PBE+D3(BJ) run on CdPbTe2 in No. 160 finished: volume = 37 Å³ per atom
r2SCAN+rVV10 run on CrHf2N4Ti in No. 10, +3% biaxial strain in the (100) plane finished: net magnetic moment = 0.3 μB per atom
AM05 run on Al2Ga in No. 139 (remark: doubtful: the k-mesh, or the interpolation on it, may be too coarse) finished: density of states within about 0.2 eV of the Fermi level = 0.348 states/eV per atom, mean Fermi velocity = 13.25 10⁵ m/s
r²SCAN run on Fe3Si2O8 in P21/c finished: largest spin moment on one atom = 4.100 μB
GGA-PBE run on Al5Cu3Pt2 in No. 123, +1.5% biaxial strain in the (001) plane, other dimensions held finished: energy relative to the unstrained cell = 5.153 meV/atom, mean in-plane stress, positive in tension = 3.610 GPa
LDA (VWN) run on Ge2Ta in No. 139 finished: density of states within about 0.2 eV of the Fermi level = 0.276 states/eV per atom, mean Fermi velocity = 7.801 10⁵ m/s
GGA-PBEsol run on ordered Mg0.5Cd0.5ZnSiO4 in No. 5, -1.5% biaxial strain in the (010) plane, other dimensions held (remark: doubtful) finished: hole mass (harmonic mean over directions) = 2.591 m_e
HSE03 run on ordered Ta0.5Nb0.5VO5 in No. 6, at 5 GPa finished: calculated band gap = 2.7 eV